DFT results

Q: What does r2SCAN+U give for ScMo2O6 (P21)?
A: The bulk-to-shear modulus ratio is 2.25, the longitudinal speed of sound is 8.06 km s⁻¹, the shear sound velocity is 4.26 km s⁻¹, the average sound velocity is 4.76 km s⁻¹, the θD is 625 K and the κph,min is 1.8 W m⁻¹ K⁻¹.

Q: What does r2SCAN meta-GGA give for Y3Ag2In3 (P-62m) (remark: metallic, and in good metals electrons carry most of the heat)?
A: The bulk-to-shear modulus ratio is 2.16, the longitudinal speed of sound is 3.99 km s⁻¹, the shear sound velocity is 2.13 km s⁻¹, the average sound velocity is 2.38 km s⁻¹, the θD is 244 K and the κph,min is 0.54 W m⁻¹ K⁻¹.

Q: What does r2SCAN meta-GGA give for MgZrTi3S8 (R-3m, No. 166)?
A: The bulk-to-shear modulus ratio is 1.48, the longitudinal speed of sound is 5.53 km s⁻¹, the shear sound velocity is 3.30 km s⁻¹, the average sound velocity is 3.65 km s⁻¹, the θD is 399 K and the κph,min is 0.91 W m⁻¹ K⁻¹.

Q: What does r2SCAN meta-GGA give for columbite-type zinc metavanadate?
A: The bulk-to-shear modulus ratio is 2.62, the longitudinal speed of sound is 7.08 km s⁻¹, the shear sound velocity is 3.56 km s⁻¹, the average sound velocity is 3.99 km s⁻¹, the θD is 551 K and the κph,min is 1.7 W m⁻¹ K⁻¹.

Q: What does r2SCAN+rVV10 give for Ba8Pd3Ag (R-3m, No. 166) (remark: metallic, and in good metals electrons carry most of the heat)?
A: The bulk-to-shear modulus ratio is 2.18, the longitudinal speed of sound is 2.15 km s⁻¹, the shear sound velocity is 1.15 km s⁻¹, the average sound velocity is 1.28 km s⁻¹, the θD is 107 K and the κph,min is 0.19 W m⁻¹ K⁻¹.

Q: What does r2SCAN+U give for Sr4CrTa3O12 (Im-3m) (remark: metallic, and in good metals electrons carry most of the heat)?
A: The bulk-to-shear modulus ratio is 1.92, the longitudinal speed of sound is 6.59 km s⁻¹, the shear sound velocity is 3.65 km s⁻¹, the average sound velocity is 4.07 km s⁻¹, the θD is 518 K and the κph,min is 1.4 W m⁻¹ K⁻¹.

Task: estimate the r2SCAN meta-GGA result for FeNi2Zn (I4/mmm, No. 139) (remark: metallic, and in good metals electrons carry most of the heat).
Answer: bulk-to-shear modulus ratio 2.30, longitudinal speed of sound 5.77 km s⁻¹, shear sound velocity 3.03 km s⁻¹, average sound velocity 3.38 km s⁻¹, θD 447 K and κph,min 1.3 W m⁻¹ K⁻¹

Q: What does r2SCAN meta-GGA give for V5CrFe4 (P4/mmm, No. 123) (remark: metallic, and in good metals electrons carry most of the heat)?
A: The bulk-to-shear modulus ratio is 1.10, the longitudinal speed of sound is 5.91 km s⁻¹, the shear sound velocity is 3.79 km s⁻¹, the average sound velocity is 4.16 km s⁻¹, the θD is 530 K and the κph,min is 1.4 W m⁻¹ K⁻¹.

Q: What does r2SCAN meta-GGA give for Ba3Ir(CN)3 (P63/m)?
A: The bulk-to-shear modulus ratio is 2.54, the longitudinal speed of sound is 4.00 km s⁻¹, the shear sound velocity is 2.03 km s⁻¹, the average sound velocity is 2.28 km s⁻¹, the θD is 244 K and the κph,min is 0.58 W m⁻¹ K⁻¹.

Task: estimate the r2SCAN+rVV10 result for AuC3NH5Cl (P21/m).
Answer: bulk-to-shear modulus ratio 2.72, longitudinal speed of sound 2.30 km s⁻¹, shear sound velocity 1.14 km s⁻¹, average sound velocity 1.28 km s⁻¹, θD 168 K and κph,min 0.49 W m⁻¹ K⁻¹

Q: What does r2SCAN meta-GGA give for silver hexaselenohypodiphosphate (P2_12_12_1, No. 19)?
A: The bulk-to-shear modulus ratio is 2.45, the longitudinal speed of sound is 3.00 km s⁻¹, the shear sound velocity is 1.54 km s⁻¹, the average sound velocity is 1.73 km s⁻¹, the θD is 180 K and the κph,min is 0.42 W m⁻¹ K⁻¹.

Task: estimate the r2SCAN meta-GGA result for BaCaAl4O8 (Imm2, No. 44).
Answer: bulk-to-shear modulus ratio 1.73, longitudinal speed of sound 6.73 km s⁻¹, shear sound velocity 3.84 km s⁻¹, average sound velocity 4.27 km s⁻¹, θD 539 K and κph,min 1.4 W m⁻¹ K⁻¹

Q: What does r2SCAN+rVV10 give for Sr3Al2Bi4 (C2/c)?
A: The bulk-to-shear modulus ratio is 1.77, the longitudinal speed of sound is 3.14 km s⁻¹, the shear sound velocity is 1.78 km s⁻¹, the average sound velocity is 1.98 km s⁻¹, the θD is 182 K and the κph,min is 0.35 W m⁻¹ K⁻¹.

Q: What does r2SCAN meta-GGA give for La2Ni5B4 (C2/m, No. 12) (remark: metallic, and in good metals electrons carry most of the heat)?
A: The bulk-to-shear modulus ratio is 2.13, the longitudinal speed of sound is 5.70 km s⁻¹, the shear sound velocity is 3.07 km s⁻¹, the average sound velocity is 3.42 km s⁻¹, the θD is 437 K and the κph,min is 1.2 W m⁻¹ K⁻¹.

Q: What does r2SCAN meta-GGA give for defect chalcopyrite HgGa2S4 (I-4)?
A: The bulk-to-shear modulus ratio is 1.88, the longitudinal speed of sound is 3.92 km s⁻¹, the shear sound velocity is 2.19 km s⁻¹, the average sound velocity is 2.43 km s⁻¹, the θD is 255 K and the κph,min is 0.57 W m⁻¹ K⁻¹.

Task: estimate the r2SCAN meta-GGA result for Pd4AuZn5 (P4/mmm, No. 123) (remark: metallic, and in good metals electrons carry most of the heat).
Answer: bulk-to-shear modulus ratio 3.34, longitudinal speed of sound 4.42 km s⁻¹, shear sound velocity 2.04 km s⁻¹, average sound velocity 2.30 km s⁻¹, θD 283 K and κph,min 0.80 W m⁻¹ K⁻¹